Simulation summary

[HSE06] 4H-SiC (P6₃mc, No. 186), Cr_Si center, lowest-energy configuration for each charge state (remark: not checked against measurements): formation energy relative to the unstrained crystal at -1.5% hydrostatic volume strain, charge -1, Fermi energy at the valence band edge = 112 meV, formation energy relative to the unstrained crystal at +1.5% hydrostatic volume strain, charge -1, Fermi energy at the valence band edge = -110 meV, formation energy at -2% (001) biaxial strain relative to the unstrained crystal, charge state -1, Fermi level at the valence band maximum = 246 meV, formation energy at +2% (001) biaxial strain relative to the unstrained crystal, charge state -1, Fermi level at the valence band maximum = -453 meV, strain-induced shift in formation energy for the lowest-energy defect orientation, uniaxial stress along [100], -1% strain, q = -1, E_F = E_VBM = -31 meV, strain-induced shift in formation energy for the lowest-energy defect orientation, uniaxial stress along [100], +1% strain, q = -1, E_F = E_VBM = -140 meV
[HSE06] monoclinic HfO₂ (P2₁/c, No. 14), Nᵢ–Hᵢ complex, lowest-energy configuration for each charge state (remark: not checked against measurements): change in defect formation energy at -1.5% volumetric strain under hydrostatic deformation, charge state 0 = 52 meV, change in defect formation energy at +1.5% volumetric strain under hydrostatic deformation, charge state 0 = -59 meV, strain-induced shift in formation energy under -2% in-plane biaxial strain on (001), charge state q = 0 = 212 meV, strain-induced shift in formation energy under +2% in-plane biaxial strain on (001), charge state q = 0 = -158 meV, strain-induced shift in formation energy for charge state q = 0, uniaxial stress along [100], ε = -1% = -26 meV, strain-induced shift in formation energy for charge state q = 0, uniaxial stress along [100], ε = +1% = 28 meV
[HSE06] Si-I, Cuᵢ–Ga_Si complex, lowest-energy configuration for each charge state: change in defect formation energy at -1.5% volumetric strain under hydrostatic deformation, charge state 0 = 82 meV, change in defect formation energy at +1.5% volumetric strain under hydrostatic deformation, charge state 0 = -79 meV, ΔE_f at -2% biaxial strain in the (001) plane, lowest-energy defect orientation, q = 0 = 132 meV, ΔE_f at +2% biaxial strain in the (001) plane, lowest-energy defect orientation, q = 0 = -139 meV, ΔE_form (-1% strain, uniaxial stress ∥ [110], q = 0, most stable orientation) = 27 meV, ΔE_form (+1% strain, uniaxial stress ∥ [110], q = 0, most stable orientation) = -36 meV